{"formula": "ZrN", "sg": "Fm-3m", "case": "dissolved Rh, rich limits set by the pure elements or spontaneous vacancies, ignoring other compounds", "xc": "RPBE on r²SCAN geometries", "remark": "not checked against measurements", "Q_int (equilibrium, Zr-rich, from the most stable site) [eV]": 5.55, "Q_int (equilibrium, N-rich, from the most stable site) [eV]": 6.27}
{"formula": "monoclinic HfO2", "sg": "P21/c", "case": "Sc on Hf's site next to interstitial H, charge +1, spin 1/2, about C1 symmetry, nucleus: Sc with 7 O at 2.10 to 2.27 Å and 1 H at 2.27 Å, part of the defect, 2.27 Å from the atom with the most spin", "xc": "HSE06", "remark": "not checked against measurements", "⁴⁵Sc quadrupolar coupling constant C_Q [MHz]": 10.5, "asymmetry parameter of the electric-field-gradient (EFG) tensor": 0.74}
{"formula": "amorphous Ga-Zn-O with Ga:Zn = 5:1", "case": "Ga atom (with a share of the trapped electrons; neighbours O at 1.86, 1.94, 1.97 and 2.02 Å; nearest metal Ga at 2.60 Å; 1.61 Å from the defect) at an O vacancy (charge 0; the missing O was bonded to 3 Ga; nearest metals Ga at 1.4 Å, Ga at 1.6 Å, Ga at 2.0 Å, Ga at 2.8 Å and Zn at 3.1 Å)", "xc": "HSE06 ΔSCF on r²SCAN geometries", "remark": "not checked against measurements; a learned potential made the glass", "Ga 2p XPS binding energy shift vs. the mean over Ga atoms in the defect-free film [eV]": -0.59}
{"formula": "NbH₃Cl₂ + SiH₄ → NbH₄Cl + SiH₃Cl (gas-phase ligand exchange)", "xc": "transition-state theory with Eckart tunneling on CCSD(T)//ωB97X-D3(BJ)", "remark": "not checked against measurements; its basis overbinds saddles with such heavy atoms, so the barrier is probably too low", "log10(k_∞/cm³ molecule⁻¹ s⁻¹) at 100 °C": -26.8, "log10(k_∞/cm³ molecule⁻¹ s⁻¹) at 200 °C": -22.9, "log10(k_∞/cm³ molecule⁻¹ s⁻¹) at 300 °C": -20.9, "log10(k_∞/cm³ molecule⁻¹ s⁻¹) at 400 °C": -19.8}
{"formula": "monoclinic zirconium oxide", "sg": "P2₁/c", "case": "Si–C defect pair (Si_Zr–C_O), charge +3, spin 1/2, on the O site with 3 Zr at a mean 2.09 Å, about C1 symmetry", "xc": "DD-PBE0 on HSE06 geometries", "net spin magnetization summed over all C sites [electrons]": 0.54, "net spin magnetization summed over all O sites [electrons]": 0.30, "net spin magnetization summed over all Si sites [electrons]": 0.02, "net spin magnetization summed over all Zr sites [electrons]": 0.14}
{"formula": "(0001)-oriented β-Si₃N₄ with surface concentrations of 6.0 × 10¹⁴ NH₂/cm² and 6.0 × 10¹⁴ NH/cm²", "case": "N atom (in C2CoNO3; bonded to O and Co) of the adsorbed product of the step Co(CO)3(NO) → Co(CO)2(NO)* + CO, coverage 0.67 per nm²", "xc": "PBEsol ΔSCF on r²SCAN+rVV10 geometries", "remark": "not checked against measurements; the product may have lower forms; less sure, as electrons probably drifted into a level that the hole pulls down", "N 1s core-level shift with respect to the N atom bound to O and Co in gaseous Co(CO)₃(NO) [eV]": -3.26}
{"formula": "amorphous In-Ga-O with In:Ga = 2:1", "case": "In atom (bonded to 5 O; to 6 O without the defect; 2.57 Å from the defect) at an O vacancy holding two H (charge +2; as one H on metal and a hydroxyl; the missing O was bonded to 2 In and 2 Ga; nearest metals Ga at 1.8 Å, Ga at 1.9 Å, In at 2.7 Å, In at 3.2 Å and Ga at 3.5 Å)", "xc": "LAK on r²SCAN geometries", "remark": "such values missed their lab check, which had only other elements; a learned potential made the glass; includes a lasting rearrangement of the glass", "nuclear quadrupole interaction constant C_Q(¹¹⁵In) [MHz]": 311}
{"formula": "SiH₃SiHSiH₃ surface species on the silicon termination of C54-TiSi₂(111) with CH₃CH(CH₃)O preadsorbed at an areal density of 4.4 nm⁻²", "case": "1.36 nm² cell", "xc": "rev-vdW-DF2", "remark": "the surface itself rearranges; an adsorbed state may be short-lived; the layer has a lower arrangement that the search missed; the search may have missed a lower arrangement of the layer", "adsorbate net charge from Bader charge analysis [e]": -0.87, "adsorbate-induced work function change [eV]": 0.12, "harmonic ν_max of the adsorbate [cm^-1]": 2167}
{"formula": "amorphous In-Ga-Zn-O (In:Ga:Zn = 5:1:6)", "case": "O atom (of a hydroxyl; neighbours In at 2.18 Å (which has 5 O), In at 2.26 Å (6 O), In at 2.26 Å (6 O); H at 1.032 Å; 1.03 Å from the defect) at interstitial H (charge +1; as a hydroxyl; nearest metals In at 2.4 Å, Zn at 2.5 Å, In at 2.6 Å, In at 2.7 Å and In at 3.0 Å)", "xc": "r²SCAN with a full core hole", "remark": "such values missed their lab check; a learned potential made the glass", "change in oxygen K-edge X-ray absorption onset energy from that of the same atom without the defect [eV]": 1.26, "O K-edge XAS spectral centroid relative to that of the same atom in the absence of the defect [eV]": 1.15}
{"formula": "the reaction Mo((CH3)3CN)2Cl2* → Mo((CH3)3CN)2Cl* + Cl* on Mo(110) precovered with 6.8 Cl per nm²", "case": "1.75 nm² cell", "xc": "rev-vdW-DF2", "remark": "this method missed its lab check on clean surfaces' barriers; an earlier saddle may be higher; the clean surface's value is doubtful", "difference in gas-referenced transition-state energy between the covered and clean surfaces (covered − clean) [eV]": 3.75}
{"formula": "reaction Ir(CH2CHCHCH2)(Cp)* → Ir(Cp)* + CH2CHCHCH2* on Ir(111) precovered with 5.6 NH per nm²", "case": "1.61 nm² cell", "xc": "harmonic transition-state theory on r²SCAN+rVV10//rev-vdW-DF2", "remark": "the same calculation in rev-vdW-DF2 missed its lab check on clean surfaces' barriers; the layer rearranges into a lower form than its reference; the layer has a lower arrangement that the search missed; counts from the reactant's rearranged layer; the top may be too high, as its layer is in a higher form than the reactant's; the search may have missed a lower arrangement of the layer; DFT didn't follow the whole path; may be too fast, as any rise to the separated fragments isn't counted", "200 °C forward rate constant, log10(k/s⁻¹)": -11.2, "300 °C forward rate constant, log10(k/s⁻¹)": -6.8, "400 °C forward rate constant, log10(k/s⁻¹)": -3.8}
{"formula": "dissociation of adsorbed Co(CH₂CHCH₂)(CO)₃ into Co(CH₂CHCH)(CO)₃* and H* on Si-terminated CoSi₂(111) bearing 5.4 CH₃ per nm²", "case": "1.49 nm² cell", "xc": "harmonic transition-state theory on optB88-vdW//rev-vdW-DF2", "remark": "the same calculation in rev-vdW-DF2 missed its lab check on clean surfaces' barriers; the surface itself rearranges; any barrier to entering the layer is left out; may be too fast, as any rise to the separated fragments isn't counted", "common logarithm of the reaction probability per surface collision from the gas phase at 300 °C, layer blocking not included": -2.9}
{"formula": "zinc-blende GaAs", "sg": "F-43m", "case": "As on Ga's site next to Be on Ga's site, charge +1", "xc": "r2SCAN", "Bader effective charge of an individual As atom at a distance of 1.4 Å from the defect center [e]": -0.60, "Bader effective charge of an individual As atom at a distance of 2.0 Å from the defect center [e]": 0.06, "⟨q_Bader⟩ over 2 As atoms at 3.0 Å from the defect centre [e]": -0.92, "⟨q_Bader⟩ over 2 As atoms at 3.2 Å from the defect centre [e]": -0.43, "⟨q_Bader⟩ over 2 Ga atoms at 3.4 Å from the defect centre [e]": 0.66, "Bader effective charge of an individual As atom at a distance of 4.0 Å from the defect center [e]": -0.91}
{"formula": "N diffusion along the coincidence interface of Mo(110) with Ru(0001)", "case": "matched at 15:16 surface cells, rotated by 24.7°, Ru strained by 3% and 0.9%", "xc": "PBEsol", "remark": "the same calculation in r2SCAN missed its lab check; an idealized interface", "E(substitutional N) − E(most stable N state there) [eV]": 0.88, "energy difference between interstitial N and the most stable state of N there [eV]": 0.00}
{"formula": "bixbyite indium sesquioxide", "case": "B-on-In substitution, C2-symmetric In site, charge +3, 1 unpaired electron, B relaxed off the site", "xc": "HSE06 (partly with r²SCAN force constants) + T-matrix", "remark": "not checked against measurements; the defect's scattering is probably a little low; a charged defect's resonance can depend on the cell's size; leaves out scattering by the defect's spin or reorientation", "f_res,min from the phonon scattering phase shifts, sharp or broad resonance [THz]": 2.5}
{"formula": "wurtzite aluminium nitride", "sg": "P6₃mc", "case": "vacancy–Li defect pair (V_N–Li_Al), charge +2, spin 1/2, about Cs symmetry, nucleus: Al with 4 N at 1.87 to 1.88 Å, 1.88 Å from the atom with the most spin", "xc": "PBEsol on HSE06 geometries", "remark": "the isotropic part lacks core polarization", "²⁷Al Fermi contact coupling A_iso [MHz]": -18.2, "²⁷Al anisotropic hyperfine constant b (A∥ = a + 2b) [MHz]": 0.96}